DFT results

With r2SCAN+U, we obtain for AlCoNd<sub>2</sub>O<sub>6</sub> (P2<sub>1</sub>/m, #11) a density of 7.33 g/cm³ and an energy above competing phases of -5 meV/atom.
Measurements on Cu2SiS3 (Cc) find a density of 3.63 g/cm³ (low-temperature). Calculations on monoclinic Cu<sub>2</sub>SiS<sub>3</sub> with r2SCAN+rVV10 yield a density of 4.04 g/cm³, an energy above competing phases of 3 meV/atom and a cohesive energy of 4.27 eV/atom.
With r2SCAN, we obtain for Sn<sub>3</sub>Al<sub>2</sub>Nb<sub>2</sub>Ti<sub>8</sub> (P-6m2, #187) a density of 6.13 g/cm³, a cohesive energy of 4.81 eV/atom and a states at Fermi level of 0.547 per eV per atom.
With r2SCAN, we obtain for SnHgSr (P6<sub>3</sub>mc, #186) a density of 7.69 g/cm³, an energy above competing phases of -33 meV/atom, a cohesive energy of 2.48 eV/atom and a states at Fermi level of 0.08 per eV per atom.
Calculations on Bi<sub>2</sub>BaNa<sub>4</sub>Te (P4/mmm, #123) with r2SCAN+rVV10 yield a density of 4.82 g/cm³, an energy above competing phases of 42 meV/atom, a cohesive energy of 2.63 eV/atom and a states at Fermi level of 0.07 per eV per atom.
With r2SCAN, we obtain for Ti<sub>2</sub>C (R-3m, #166) a density of 4.52 g/cm³, an energy above competing phases of 21 meV/atom, a cohesive energy of 6.39 eV/atom and a states at Fermi level of 0.67 per eV per atom.
With r2SCAN, we obtain for ordered Hf<sub>0.5</sub>Zr<sub>0.5</sub>S (P-6m2, #187) a density of 7.91 g/cm³, a cohesive energy of 6.27 eV/atom and a states at Fermi level of 0.065 per eV per atom.
Calculations on Al<sub>2</sub>InLa<sub>3</sub>H<sub>18</sub> (P-3, #147) with r2SCAN yield a density of 4.18 g/cm³ and an energy above competing phases of 49 meV/atom.
With r2SCAN+rVV10, we obtain for ZnMg<sub>3</sub>Te (R3m, #160) a density of 3.80 g/cm³, an energy above competing phases of 262 meV/atom, a cohesive energy of 2.12 eV/atom and a states at Fermi level of 0.41 per eV per atom.
Calculations on La<sub>5</sub>B<sub>2</sub>O<sub>2</sub>N<sub>4</sub> (C2/m, #12) with r2SCAN+rVV10 yield a density of 6.82 g/cm³, an energy above competing phases of -4 meV/atom, a cohesive energy of 6.59 eV/atom and a states at Fermi level of 0.22 per eV per atom.
Calculations on BiPd<sub>2</sub>Tb (Fm-3m, #225) with r2SCAN yield a density of 11.76 g/cm³, an energy above competing phases of 111 meV/atom and a states at Fermi level of 0.27 per eV per atom.
With r2SCAN+rVV10, we obtain for ReAcN<sub>3</sub> (Pm-3m, #221) a density of 11.97 g/cm³, an energy above competing phases of -143 meV/atom, a cohesive energy of 6.25 eV/atom and a states at Fermi level of 0.20 per eV per atom.
As measured, Nb2C (hexagonal, P63/mmc) has a cohesive energy of 8.1 eV per atom (atomization energy from thermochemical data at 298 K). As measured, Nb2C (β, hexagonal) has a density of 7.85 g/cm³ (X-ray density). Calculations on beta-Nb<sub>2</sub>C with r2SCAN yield a density of 7.80 g/cm³, an energy above competing phases of 21 meV/atom, a cohesive energy of 7.40 eV/atom and a states at Fermi level of 0.37 per eV per atom.
Calculations on HgCaCl<sub>4</sub> (P4/nbm, #125) with r2SCAN+rVV10 yield a density of 4.26 g/cm³, an energy above competing phases of 34 meV/atom and a cohesive energy of 3.16 eV/atom.
Calculations on Nb6PbSb (Pm-3) with r2SCAN yield a density of 9.79 g/cm³, an energy above competing phases of 12 meV/atom, a cohesive energy of 5.66 eV/atom and a states at Fermi level of 0.95 per eV per atom.
Calculations on Ag<sub>3</sub>Cs<sub>3</sub>As<sub>2</sub> (R-3m, #166) with r2SCAN+rVV10 yield a density of 5.63 g/cm³, an energy above competing phases of -41 meV/atom and a cohesive energy of 2.69 eV/atom.